GGA-PBEsol gives H at the O position (site 2 of 4) in yttrium tantalate [No. 4] (1-in-16 replacement) a calculated largest spacing between adjacent energy levels near the Fermi level of 3.091 eV and a calculated energy separation between the highest filled and lowest empty states of 0.000 eV. Experiment gives undoped YTaO4 (phase not stated) an optical gap of 5.0 eV (luminescence excitation spectrum).

HSE06@PBE predicts that HfZr3O8 [No. 25] has a calculated largest spacing between adjacent energy levels near the Fermi level of 6.161 eV and a calculated energy separation between the highest filled and lowest empty states of 6.161 eV.

GGA-PBE predicts that a neutral O vacancy in TiSiN2O [No. 9] (30-atom host supercell) has a calculated largest spacing between adjacent energy levels near the Fermi level of 1.642 eV and a calculated energy separation between the highest filled and lowest empty states of 1.642 eV.

GGA-PBE gives a two-dimensional crystal of Bi2Sb2Se3Te3 a calculated largest spacing between adjacent energy levels near the Fermi level of 0.707 eV and a calculated energy separation between the highest filled and lowest empty states of 0.707 eV.

LDA gives corundum-type indium(III) oxide a calculated largest spacing between adjacent energy levels near the Fermi level of 1.066 eV and a calculated energy separation between the highest filled and lowest empty states of 1.066 eV. Experimentally, it has an optical gap of 3.7 eV (corundum (α)).

GGA-PBE predicts that a neutral F vacancy in Cs2CdHgF6 [No. 225] (30-atom host supercell) has a calculated largest spacing between adjacent energy levels near the Fermi level of 1.286 eV and a calculated energy separation between the highest filled and lowest empty states of 0.000 eV.

GGA-PBE predicts that As at the Se position (site 1 of 3) in W3MoS5Se3 [No. 8] (1-in-6 replacement) has a calculated largest spacing between adjacent energy levels near the Fermi level of 0.658 eV and a calculated energy separation between the highest filled and lowest empty states of 0.000 eV.

HSEsol gives Pb at the Sc position (site 1 of 2) in GaSc3O6 [No. 148] (1-in-12 replacement) a calculated largest spacing between adjacent energy levels near the Fermi level of 2.449 eV, a calculated energy separation between the highest filled and lowest empty states of 1.058 eV, a total magnetization of the cell of 1 μB and a maximum local spin moment of 0.183 μB.

GGA-PBEsol gives a neutral S vacancy (site 1 of 3) in Zn2SSe [No. 156] (48-atom host supercell) a calculated largest spacing between adjacent energy levels near the Fermi level of 1.154 eV and a calculated energy separation between the highest filled and lowest empty states of 1.154 eV.

GGA-PBE predicts that a neutral Te vacancy (next to 4 Cd) in MgCd4Se3Te2 [No. 8] (30-atom host supercell) has a calculated largest spacing between adjacent energy levels near the Fermi level of 1.281 eV and a calculated energy separation between the highest filled and lowest empty states of 1.281 eV.

r²SCAN predicts that a neutral Bi vacancy (site 1 of 2) in GeBi2Te4 [No. 160] (28-atom host supercell) has a calculated largest spacing between adjacent energy levels near the Fermi level of 0.402 eV and a calculated energy separation between the highest filled and lowest empty states of 0.000 eV. As measured, undoped GeBi2Te4 (R-3m) has a band gap of 0.2 eV (0 K).

GGA-PBEsol gives MgSiO3 [R32] a calculated largest spacing between adjacent energy levels near the Fermi level of 4.721 eV and a calculated energy separation between the highest filled and lowest empty states of 4.721 eV. In experiments on MgSiO3 (enstatite, Pbca), the band gap is 8.8 eV (300 K, normal-incidence specular reflectance).

GGA-PBEsol gives Be4Se3S [No. 215] a calculated largest spacing between adjacent energy levels near the Fermi level of 2.438 eV and a calculated energy separation between the highest filled and lowest empty states of 2.438 eV.

revTPSS predicts that TiSn3S7Se [Cm] has a calculated largest spacing between adjacent energy levels near the Fermi level of 0.517 eV and a calculated energy separation between the highest filled and lowest empty states of 0.517 eV.

HSE predicts that Si2GeSn [No. 156] has a calculated largest spacing between adjacent energy levels near the Fermi level of 0.364 eV and a calculated energy separation between the highest filled and lowest empty states of 0.364 eV.

PBE+D3 predicts that a neutral Ge vacancy (6-fold site) in gamma-Ge3N4 [Fd-3m] (28-atom cell) has a calculated largest spacing between adjacent energy levels near the Fermi level of 1.629 eV and a calculated energy separation between the highest filled and lowest empty states of 0.000 eV.